alpha-gallium nitride, iron at an interstitial site (Fe_i), charge +1, spin 3/2, about C3v symmetry, nucleus: Ga with 4 N at 1.94 to 1.97 Å, 4.06 Å from the atom with the most spin, mean of 3 alike by r2SCAN on HSE06 geometries => quadrupole coupling eQVzz/h of ⁶⁹Ga 7.47 MHz, net spin on the atom (in its Voronoi cell) 0.006 electrons
β-gallium oxide (space group C2/m), manganese atom occupying a gallium lattice site (MnGa), charge +1, spin 3/2, on the Ga site with 6 O at a mean 2.00 Å, about Cs symmetry, nucleus: Ga with 6 O at 1.92 to 2.13 Å, 3.06 Å from the atom with the most spin, mean of 2 alike by DD-PBE0 on HSE06 geometries => quadrupole coupling eQVzz/h of ⁶⁹Ga 16.0 MHz, net spin on the atom (in its Voronoi cell) 0.005 electrons
monoclinic IGZO (space group P2/m), vacancy-hydrogen pair (V_Zn–H_i), Ga and Zn ordered in rows, charge 0, spin 1/2, about C1 symmetry, nucleus: Ga with 5 O at 1.87 to 2.11 Å, 1.89 Å from the atom with the most spin by HSE06 hybrid DFT (remark: this charge is never the stable one) => quadrupole coupling eQVzz/h of ⁶⁹Ga -12.9 MHz, field-gradient asymmetry η 0.49, net spin on the atom (in its Voronoi cell) -0.011 electrons, net s spin on the atom (in its PAW sphere) -0.006 electrons, net p spin on the atom (in its PAW sphere) -0.011 electrons, net d spin on the atom (in its PAW sphere) 0.001 electrons